{"formula": "Cd4MgZnSe5Te", "sg": "No. 8", "case": "-3% biaxial strain in the (001) plane", "xc": "PBEsol", "remark": "without LO-TO splitting", "highest Γ-point phonon frequency [cm-1]": 311}
{"formula": "Sn2O3", "sg": "P21/c", "case": "-2.25% biaxial strain in the (001) plane, other dimensions held", "xc": "RS-DDH", "computed smallest valence-to-conduction band gap at the same k-point [eV]": 2.540}
{"formula": "CuSnBi", "sg": "P63mc", "xc": "r2SCAN", "ΔHf [eV per atom]": 0.16}
{"formula": "In3BN3P", "sg": "No. 156", "case": "-1% biaxial strain in the (11-20) plane", "xc": "HISS", "computed energy band gap [eV]": 0.78}